| compound | case | method | remark | result |
|---|---|---|---|---|
| W(110) with 0.9×10¹⁴ F/cm² on its terrace | etch step *WF4 + *F → WF5(g) (the W is an adatom, and takes F from the terrace), 1.13 nm² supercell | r2SCAN+rVV10 | not checked against measurements; a higher saddle may lie on the way | activation energy 0.81 eV; backward barrier from an intermediate 0.19 eV |
| (2×2) oxygen-covered Ru(0001) surface (¼ ML in threefold hcp sites) | reaction H2 → H* + H* (on the surface's metal atoms), surface cell area 1.01 nm² | rev-vdW-DF2//r2SCAN+rVV10 | r2SCAN+rVV10 missed its lab check on barriers | activation energy from the adsorbed state 0.10 eV; TS energy relative to separated reactants -0.44 eV |
| amorphous WO3 with 4.1 OH per nm² (a model of tungsten's native oxide) | reaction O-H* + Ru(PhEt)(Et-chd) → O-Ru(PhEt)(Et-chd·H)* (Ru(PhEt)(Et-chd) = (1-ethyl-1,4-cyclohexadiene)(ethylbenzene)ruthenium), 1.46 nm² cell | HSE06-D3(BJ)//r2SCAN+rVV10 | r2SCAN+rVV10 missed its lab check on barriers; a higher saddle may lie on the way; a lower path may exist; an electron probably moves on adsorption; crowded by its periodic images; its electronic state is in doubt; may be too low, as electrons probably enter the slab's coarsely sampled conduction band; one patch of a glass that a learned potential made; the adsorbed molecule is an ion | activation energy from the adsorbed state 1.36 eV |
| bare TiSi2(001) in the C54 phase | reaction Ru(EtCp)(NC4H4) → C11H12NRu* + H* (by C-H scission; Ru(EtCp)(NC4H4) = (ethylcyclopentadienyl)(pyrrolyl)ruthenium), surface cell area 1.57 nm² | optB88-vdW//r2SCAN+rVV10 | r2SCAN+rVV10 missed its lab check on barriers; its electronic state is in doubt; the adsorbed molecule has a nearly broken bond; the slab has a lower form | activation energy from the adsorbed state 1.00 eV |